Computed values

Q: What does DFT (r2SCAN) give for Nb₆Ra₄O₁₃ (I4mm, tetragonal)?
A: The density is 8.20 g/cm³, the energy above competing phases is 24 meV/atom, the cohesive energy is 6.34 eV/atom and the states at Fermi level is 0.19 per eV per atom.